First-principles data

* Mg7Ni2In2 in #71: r²SCAN Re(ε) at 633 nm -6.5, imaginary relative permittivity (2nk) at 633 nm 31
* BaNbS4 in #15: r2SCAN+rVV10 Re(ε) at 633 nm 6.0, imaginary relative permittivity (2nk) at 633 nm 3.2
* CuSn2S4 in #227: r²SCAN Re(ε) at 633 nm 8.0, imaginary relative permittivity (2nk) at 633 nm 5.1
* YPd4Al8 in #139: r²SCAN Re(ε) at 633 nm -3.4, imaginary relative permittivity (2nk) at 633 nm 19
* Ti4RhGa3 in P4/mmm: r²SCAN Re(ε) at 633 nm -3.3, imaginary relative permittivity (2nk) at 633 nm 25
* LaRuGe2 in #62: r²SCAN Re(ε) at 633 nm 1.8, imaginary relative permittivity (2nk) at 633 nm 18
* Ba2SnAs2 in #127: r2SCAN+rVV10 Re(ε) at 633 nm 7.9, imaginary relative permittivity (2nk) at 633 nm 14
* hcp cobalt metal: r²SCAN Re(ε) at 633 nm -3.4, imaginary relative permittivity (2nk) at 633 nm 33
* Re3Ge7 in #63: r²SCAN Re(ε) at 633 nm 22, imaginary relative permittivity (2nk) at 633 nm 16
* Mg6ZnBi in #38: r²SCAN Re(ε) at 633 nm -25, imaginary relative permittivity (2nk) at 633 nm 29
* Ti2MoFe in #123: r²SCAN Re(ε) at 633 nm -1.4, imaginary relative permittivity (2nk) at 633 nm 20
* NdMgGa in #189: r²SCAN Re(ε) at 633 nm -2.5, imaginary relative permittivity (2nk) at 633 nm 27